Pb2H7NS in Cc | r²SCAN+rVV10 | mean distance from the Pb site to its 2 nearest neighbours: 1.951 Å